| Crystal | Space group | Case | Functional | Remark | Result |
|---|---|---|---|---|---|
| Ag2Cu3NiSn2 | No. 6 | neutral Cu-on-Ag antisite defect (Cu_Ag) (next to 2 Ag, 6 Cu and 4 Sn), 32-atom cell | r²SCAN+rVV10 | - | electronic DOS in a window of about ±0.4 eV centered on the Fermi energy 0.351 states/eV per atom |
| Ti2Sn3S6Se4 | No. 156 | neutral missing S atom (V_S) (site 2 of 6), 45-atom cell | PBEsol0 | doubtful | M_tot per cell 2 μ_B |
| CsMnCrF6 | No. 149 | neutral Li interstitial (Li_i), 27-atom cell | TASK | - | M_tot per cell 25 μ_B; largest atomic spin magnetic moment 4.690 μ_B |
| Co2NiAgAl4 | Cmmm | neutral Al-on-Ni antisite, 32-atom cell, from the pure elements | MACE-MPA-0 (machine-learned potential) | - | ΔEf 1.67 eV |